First-principles data

We ran PBE0 on rhombohedral potassium vanadium trifluoride (KVF$_3$) [R$\bar{3}$m] and found that its calculated band gap is 4.16 eV.

We ran r2SCAN on NaSr2MnH6 [Fm-3m] and found that its density is 3.80 g/cm³ and its cohesive energy is 2.62 eV/atom.

When monoclinic Na$_2$CuFe$_3$O$_8$ [C2/m] is calculated with r2SCAN (remark: the magnetic order is undecided), the largest atomic moment is 2.98 μB, the magnetisation is 0.35 T and the lead of parallel spins over the best other order is -57.8 meV per magnetic atom.

When rhombohedral Na$_2$LiDyCl$_6$ [R3] is calculated with r2SCAN, the energy of formation is -2.30 eV per atom.

When rhombohedral BaCd$_2$(PO$_4$)$_2$ [R$\bar{3}$] is calculated with HSE06, the calculated band gap is 4.48 eV.

When rhombohedral manganese hexafluorotitanate (MnTiF$_6$) [R$\bar{3}$] is calculated with r²SCAN+U, the volume is 14.0 Å³ per atom.

When monoclinic CsAgH$_2$ [C2/c] is calculated with r2SCAN, the density is 4.51 g/cm³, the energy above competing phases is 4 meV/atom and the cohesive energy is 2.18 eV/atom.

When orthorhombic RbTaB$_2$O$_6$ [Pmn2$_1$] is calculated with r2SCAN, the electronic permittivity by r2SCAN is 3.09.